First-principles data

Compound, Space group, Method, Remark, Magnetic moment [μ_B/atom]
SnSiO3, "P2/c, no. 13", r2SCAN+rVV10, -, 0.0
Cu2BeGeS4, "I-4, no. 82", r2SCANh, -, 0.0
CuBe2GaSe4, "I-42m, no. 121", DFT (r2SCAN), -, 0.0
Sc2TiN3, I4/mmm, DFT (r2SCAN), -, 0.0
Fe2Zn3, I4/mmm, r2SCAN+rVV10, -, 1.0
scheelite-type CaMoO4, I41/a, r2SCANh, -, 0.0
Sc2GeTe4, "P2/m, no. 10", r2SCAN+rVV10, -, 0.0
Sc3GaO6, "Ia-3, no. 206", r2SCAN+U, -, 0.0
MoGaGe, "P3212, no. 153", DFT (r2SCAN), -, 0.0
HoTiTaO6, "P21/c, no. 14", r2SCANh, 4f moments left out, 0.0
Zr3Fe4Ge4, Immm, DFT (r2SCAN), -, 0.0
CuGePS, "R3m, no. 160", HSE06+D3, -, 0.0
La4SiO2, "R-3m, no. 166", r2SCAN+rVV10, the magnetic order is undecided, 0.1
RuSn, "P213, no. 198", DFT (r2SCAN), -, 0.0
Ta2Co3Si, "P63/mmc, no. 194", DFT (r2SCAN), the magnetic order is undecided, 0.1
CsTlPb, Cm, DFT (r2SCAN), -, 0.0